{"formula": "GaTaO₄", "sg": "Cmmm, orthorhombic", "xc": "HISS", "effective mass of electrons [mₑ]": 0.69}
{"formula": "AlPSeS₂", "sg": "C2/m, monoclinic", "xc": "r2SCAN+D3(BJ)", "effective mass of electrons [mₑ]": 0.37}
{"formula": "Y6MoO12", "sg": "R-3", "xc": "r2SCAN meta-GGA", "remark": "doubtful", "effective mass of electrons [mₑ]": 6.25}
{"formula": "Al₄Se₃SCl₄", "sg": "P1, triclinic", "xc": "vdW-DF-cx", "remark": "doubtful", "effective mass of electrons [mₑ]": 0.46}
{"formula": "Mg₂CdZn₃O₆", "sg": "P3m1, trigonal", "xc": "DFT-LDA", "effective mass of electrons [mₑ]": 0.24}
{"formula": "K₃AlGa₂Sb₃H₃", "sg": "Cm, monoclinic", "xc": "DFT-LDA", "effective mass of electrons [mₑ]": 0.09}
{"formula": "ordered In₀.₆₂₅Al₀.₃₇₅P", "sg": "Cm, monoclinic", "xc": "GGA-PBEsol", "effective mass of electrons [mₑ]": 0.12}
{"formula": "Si₂GeS₆", "sg": "Fdd2, orthorhombic", "xc": "rSCAN", "effective mass of electrons [mₑ]": 0.94}
{"formula": "ordered CdBeS₀.₅Te₁.₅", "sg": "P3m1, trigonal", "xc": "AM05", "effective mass of electrons [mₑ]": 0.16}
{"formula": "ordered CsK₀.₅Rb₀.₅Te", "sg": "P4̄m2, tetragonal", "xc": "r2SCAN+rVV10", "effective mass of electrons [mₑ]": 0.32}
{"formula": "Cs₂Te₅", "sg": "C2/m, monoclinic", "xc": "r2SCAN meta-GGA", "effective mass of electrons [mₑ]": 0.32}
{"formula": "ordered Na₁.₅Rb₀.₅AgBi", "sg": "Pm, monoclinic", "xc": "r2SCAN meta-GGA", "effective mass of electrons [mₑ]": 0.16}
{"formula": "Ca₂AuP", "sg": "Fm3̄m, cubic", "xc": "WC", "effective mass of electrons [mₑ]": 0.14}
{"formula": "In₂MnMgF₆", "sg": "Fm3̄m, cubic", "xc": "GGA-PBEsol", "effective mass of electrons [mₑ]": 0.40}
{"formula": "AlVO4", "sg": "F-43m", "xc": "r2SCAN meta-GGA", "effective mass of electrons [mₑ]": 3.40}
{"formula": "NaLuTe₂", "sg": "R3̄m, rhombohedral", "xc": "WC", "effective mass of electrons [mₑ]": 0.43}
{"formula": "chalcopyrite ZnSiN₂", "xc": "HSE06 hybrid DFT", "effective mass of electrons [mₑ]": 0.36}
{"formula": "ordered Na₀.₅K₀.₅TlBr₂", "sg": "Cmmm, orthorhombic", "xc": "MS1", "remark": "doubtful", "effective mass of electrons [mₑ]": 0.36}
{"formula": "K₂LuInO₄", "sg": "P2/m, monoclinic", "xc": "MVS", "effective mass of electrons [mₑ]": 0.36}
{"formula": "BePbS₂", "sg": "C2/m, monoclinic", "xc": "r2SCAN meta-GGA", "remark": "doubtful: it relaxed to a cell whose proportions differ from the given one's by over 8%", "effective mass of electrons [mₑ]": 0.43}
{"formula": "CaTl₂O₂", "sg": "R3̄m, rhombohedral", "xc": "rev-vdW-DF2", "remark": "doubtful", "effective mass of electrons [mₑ]": 0.92}
{"formula": "ordered Mg₀.₂₅Zn₀.₇₅Se", "sg": "P4̄3m, cubic", "xc": "rVV10", "effective mass of electrons [mₑ]": 0.11}
{"formula": "Cd3Be2Se2Te3", "sg": "R3m", "xc": "GGA-PBEsol", "effective mass of electrons [mₑ]": 0.11}
{"formula": "LuScTa2O8", "sg": "I-4m2", "xc": "GGA-PBEsol", "effective mass of electrons [mₑ]": 1.17}